First-principles data

When BaMn₂O₄ (P2₁/m, No. 11) is calculated with HSE06, the computed smallest direct gap is 3.16 eV and the computed energy gap including spin-orbit interaction is 3.14 eV.

When Zn₅Te₄S (I4̄, No. 82) is calculated with HSE06, the computed smallest direct gap is 2.38 eV.

When Mg2Ge3O8 (C2/m) is calculated with HSE06, the computed smallest direct gap is 5.72 eV.

We ran r²SCAN0 on KY3F10 (Fm-3m) and found that its computed smallest direct gap is 10.35 eV, its theoretical density is 4.34 g/cc and its decomposition energy (negative if stable) is 0 meV/atom. In experiments on it, the density is 4.28 g/cm³ (cubic, 300 K).